Calculated properties

r2SCAN+rVV10 gives the reaction H2(g) + C2H5* → H* + C2H6(g) (exchange with a surface group; the molecule's H atom bonds to the surface group's C atom, and the rest of the molecule stays on the surface) at a surface Al atom on AlN(0001) with co-adsorbed H on surrounding sites (H on 3 of every 4 surface atoms, including a neighbouring Al, 1.00 nm² slab cell) (remark: the saddle covers only part of the step) a Bader charge of the reacting Al atom at the transition state of 2.47 e and a Bader charge of the reacting C atom at the transition state of -0.64 e. r2SCAN+rVV10 gives the ligand transfer F* + TiCl4 → Cl* + TiFCl3, which hands Cl to a top Al atom (originally bonded to 2 O and 2 F) on fluorinated α-Al2O3(0001), with 10.2 F per nm² (1.37 nm² cell) (remark: the starting site has a lower form) a Bader charge of the reacting Al atom at the transition state of 2.57 e, a Bader charge of the reacting F atom at the transition state of -0.79 e, a Bader charge of the reacting Ti atom at the transition state of 2.11 e and a Bader charge of the reacting Cl atom at the transition state of -0.80 e. r2SCAN+rVV10 gives the ligand transfer F* + HCl → Cl* + HF, which hands Cl to a top Al atom (originally bonded to 5 F) on AlF3 (amorphous) (1.39 nm² slab cell) (remark: one site of one small amorphous model) a Bader charge of the reacting Al atom at the transition state of 2.63 e, a Bader charge of the reacting F atom at the transition state of -0.79 e, a Bader charge of the reacting H atom at the transition state of 0.56 e and a Bader charge of the reacting Cl atom at the transition state of -0.62 e. r2SCAN+rVV10 predicts that the reaction AlCl3 → AlCl2* + Cl* at a full inhibitor layer of aniline (bound by aniline → C6H6N* + ½ H2; 1.9 per nm²) on bare Ru(0001) (1.57 nm² cell) (remark: an unconfirmed saddle) has a Bader charge of the reacting Al atom at the transition state of 2.10 e and a Bader charge of the reacting Cl atom at the transition state of -0.62 e. r2SCAN+rVV10 predicts that the reaction AsH3(g) → AsH2* + H* (dissociative adsorption; AsH2 goes to the Al atom and H to the As atom) at two bonded surface atoms (bare Al and bare As) on clean (110) face of AlAs (in-plane supercell area 1.36 nm²) has a Bader charge of the reacting Al atom at the transition state of 2.07 e and a Bader charge of the reacting H atom at the transition state of -0.30 e. r2SCAN+rVV10 gives the reaction MoOCl4 → MoOCl3* + Cl* (dissociative adsorption) on uncovered Al(111) surface (in-plane supercell area 1.10 nm²) (remark: a structure isn't fully relaxed) a Bader charge of the reacting Al atom at the transition state of -0.20 e, a Bader charge of the reacting Mo atom at the transition state of 1.71 e and a Bader charge of the reacting Cl atom at the transition state of -0.80 e. r2SCAN+rVV10 gives the ligand transfer F* + Si(CH3)4 → CH3* + SiF(CH3)3, which hands CH3 to a top Al atom (originally bonded to 4 F and 2 O) on AlOF (amorphous) (1.39 nm² slab cell) (remark: one site of one small amorphous model; the starting site has a lower form) a Bader charge of the reacting Al atom at the transition state of 2.57 e, a Bader charge of the reacting F atom at the transition state of -0.91 e, a Bader charge of the reacting Si atom at the transition state of 2.90 e and a Bader charge of the reacting C atom at the transition state of -0.59 e. r2SCAN+rVV10 gives the reaction O-H* + AlMe2(OiPr) → O-AlMe(OiPr)* + CH4 (AlMe2(OiPr) = isopropoxodimethylaluminium) at a full inhibitor layer of bis(dimethylamino)dimethylsilane (bound by SiMe2(NMe2)2 + H* → SiC4H12N* + C2H7N; 2.1 per nm²), less one molecule per cell, on amorphous SiO2 with 4.1 OH per 100 Å² of surface (in-plane cell area 1.45 nm²) (remark: one patch of a glass that a learned potential made; the reference layer relaxed to a lower form; the slab has a lower form) a Bader charge of the reacting Al atom at the transition state of 2.49 e and a Bader charge of the reacting C atom at the transition state of -0.79 e. r2SCAN+rVV10 gives the reaction N-H* + AlHMe2 → N-AlHMe* + CH4 (AlHMe2 = hydridodimethylaluminium) on amorphous Si3N4 with surface densities of 4.3 NH2 and 4.3 NH per nm² (in-plane cell area 1.16 nm²) (remark: one patch of a glass that a learned potential made; the slab has a lower form) a Bader charge of the reacting Al atom at the transition state of 2.41 e and a Bader charge of the reacting C atom at the transition state of -0.61 e.